Computed values

PBEsol + non-self-consistent spin-orbit coupling on rescaled r2SCAN geometries run on Ag (space group Fm-3m, No. 225), freestanding 4.03 nm (111) film, conduction along [10-1] at 300 K, 17 atomic planes thick (remark: not checked against measurements) finished: ballistic-limit G/W = 46.8 G₀/nm, G_ballistic/A = 0.911 ×10¹⁵ S/m², area-normalized ballistic conductance relative to bulk = 0.985, conductivity normalised by its bulk value at the same constant τ = 0.934
RPBE on rescaled r2SCAN geometries run on Ru (space group P63/mmc, No. 194), freestanding 0.94 nm (10-10) film, 8 atomic layers, both surfaces Ru-terminated and cleaved 0.78 Å above the next layer, T = 300 K, transport along [1-210] (remark: not checked against measurements; functionals differ widely on its moments) finished: ballistic-limit G/W = 16.2 G₀/nm, G_ballistic/A = 1.33 ×10¹⁵ S/m², area-normalized ballistic conductance relative to bulk = 0.926, conductivity normalised by its bulk value at the same constant τ = 0.665, percentage of ballistic conductance carried by majority-spin electrons = 50 %
r²SCAN run on Rh (space group Fm-3m, No. 225), freestanding 1.76 nm (111) film, slab of 8 atomic layers, ordered N adlayer (8 atoms/nm²) on the top surface, 300 K, transport along [1-21] (remark: not checked against measurements; magnetic here, unlike the bulk, perhaps spuriously; functionals differ widely on its moments; the adsorbed layer is unstable against desorbing as molecules) finished: width-normalized ballistic conductance at ΔE_F = -0.2 eV = 36.5 G₀/nm, width-normalized ballistic conductance at ΔE_F = -0.1 eV = 36.8 G₀/nm, width-normalized ballistic conductance at ΔE_F = +0.1 eV = 34.7 G₀/nm, width-normalized ballistic conductance at ΔE_F = +0.2 eV = 33.4 G₀/nm
RPBE on rescaled r2SCAN geometries run on NiSi2 (space group Fm-3m, No. 225), freestanding 2.18 nm (111) film, 21 atomic layers thick, terminated on each side by Si 0.78 Å above the next Ni plane before relaxation, current in the [10-1] direction at 300 K (remark: not checked against measurements) finished: width-normalized ballistic conductance at ΔE_F = -0.2 eV = 12.8 G₀/nm, width-normalized ballistic conductance at ΔE_F = -0.1 eV = 13.6 G₀/nm, width-normalized ballistic conductance at ΔE_F = +0.1 eV = 15.6 G₀/nm, width-normalized ballistic conductance at ΔE_F = +0.2 eV = 16.8 G₀/nm
RPBE on rescaled r2SCAN geometries run on Ir (space group Fm-3m, No. 225), freestanding 0.68 nm (110) film, slab of 5 atomic layers, ordered N adlayer (9.5 atoms/nm²) on the top surface, 300 K, transport along [1-10] (remark: not checked against measurements) finished: width-normalized ballistic conductance at ΔE_F = -0.2 eV = 10.8 G₀/nm, width-normalized ballistic conductance at ΔE_F = -0.1 eV = 11.3 G₀/nm, width-normalized ballistic conductance at ΔE_F = +0.1 eV = 12.4 G₀/nm, width-normalized ballistic conductance at ΔE_F = +0.2 eV = 12.8 G₀/nm
r²SCAN run on WSi2 (space group I4/mmm, No. 139), freestanding 1.14 nm (110) film, conduction along [1-1-1] at 300 K, 5 atomic planes thick (remark: not checked against measurements) finished: ballistic-limit G/W = 5.90 G₀/nm, G_ballistic/A = 0.402 ×10¹⁵ S/m², area-normalized ballistic conductance relative to bulk = 2.64, conductivity normalised by its bulk value at the same constant τ = 1.35
PBEsol on rescaled r2SCAN geometries run on Al3Sc (space group Pm-3m, No. 221), freestanding 3.03 nm (110) film, 21 atomic layers thick, Al-terminated top and bottom, current in the [001] direction at 300 K (remark: not checked against measurements) finished: ballistic-limit G/W = 20.0 G₀/nm, G_ballistic/A = 0.513 ×10¹⁵ S/m², area-normalized ballistic conductance relative to bulk = 0.877, conductivity normalised by its bulk value at the same constant τ = 0.664
RPBE on rescaled r2SCAN geometries run on CuAl2 (space group I4/mcm, No. 140), freestanding 1.41 nm (110) film, 13 atomic planes thick, aluminum outermost on each side, initially 1.35 Å from the aluminum plane beneath, conduction along [1-1-1] at 300 K (remark: not checked against measurements) finished: width-normalized ballistic conductance at ΔE_F = -0.2 eV = 15.6 G₀/nm, width-normalized ballistic conductance at ΔE_F = -0.1 eV = 14.5 G₀/nm, width-normalized ballistic conductance at ΔE_F = +0.1 eV = 14.5 G₀/nm, width-normalized ballistic conductance at ΔE_F = +0.2 eV = 13.8 G₀/nm
RPBE on rescaled r2SCAN geometries run on NiAl (space group Pm-3m, No. 221), freestanding 1.29 nm (100) film, 9 atomic layers thick, Al-terminated top and bottom, top side covered with 6.1 ordered O adatoms per nm², current in the [010] direction at 300 K (remark: not checked against measurements) finished: width-normalized ballistic conductance at ΔE_F = -0.2 eV = 13.5 G₀/nm, width-normalized ballistic conductance at ΔE_F = -0.1 eV = 13.6 G₀/nm, width-normalized ballistic conductance at ΔE_F = +0.1 eV = 14.4 G₀/nm, width-normalized ballistic conductance at ΔE_F = +0.2 eV = 14.6 G₀/nm
RPBE on rescaled r2SCAN geometries run on Al3Ti (space group I4/mmm, No. 139), freestanding 0.69 nm (112) film, D022 structure, 3 atomic layers, 300 K, current along [11-1] (remark: not checked against measurements; functionals differ widely on its moments) finished: ballistic-limit G/W = 4.27 G₀/nm, G_ballistic/A = 0.476 ×10¹⁵ S/m², area-normalized ballistic conductance relative to bulk = 0.947, conductivity normalised by its bulk value at the same constant τ = 0.569, percentage of ballistic conductance carried by majority-spin electrons = 55 %
PBEsol run on Pt (space group Fm-3m, No. 225), freestanding 0.42 nm (110) film, conduction along [001] at 300 K, 3 atomic planes thick (remark: not checked against measurements) finished: ballistic-limit G/W = 8.16 G₀/nm, G_ballistic/A = 1.52 ×10¹⁵ S/m², area-normalized ballistic conductance relative to bulk = 0.696, conductivity normalised by its bulk value at the same constant τ = 0.543, percentage of ballistic conductance carried by majority-spin electrons = 46 %
PBEsol + non-self-consistent spin-orbit coupling on rescaled r2SCAN geometries run on PtAl (space group P213, No. 198), freestanding 1.72 nm (110) film, 30 atomic planes, both surfaces ending in Al 0.65 Å above the adjacent Al/Pt plane as cut, [1-10] transport direction, at 300 K (remark: not checked against measurements) finished: ballistic-limit G/W = 7.53 G₀/nm, G_ballistic/A = 0.339 ×10¹⁵ S/m², area-normalized ballistic conductance relative to bulk = 1.70, conductivity normalised by its bulk value at the same constant τ = 1.36